r2SCAN run on c-BN, Ta(B), neutral defect with 2 unpaired electrons finished: displacement of Ta from the lattice site = 0.01 Å
r2SCAN run on zinc-blende GaP (F-43m, No. 216), Ta(Ga), neutral defect with 2 unpaired electrons finished: displacement of Ta from the lattice site = 0.00 Å
r2SCAN run on zinc-blende InP, Ta(In), neutral defect with 2 unpaired electrons finished: displacement of Ta from the lattice site = 0.00 Å